[a mean-field microkinetic model on r2SCAN+rVV10//rev-vdW-DF2 (worse than guessing on published processes)] thermal-mode ALD W on W(110) (precursor: WOF₄, co-reactant: H₂O), doses: 10 Pa for 2 s then 100 Pa for 10 s, with 5 s purges (remark: this model missed its lab check; saturation is unsure, as dense layers rebuild the surface; no growth of W, with solid W17O47 favoured; that may be false, as this functional puts deposition too far uphill; the outcome rests on a by-product's vapour pressure, which is very unsure): net W atom uptake per ALD cycle at 200 °C = 0.00 atoms/nm²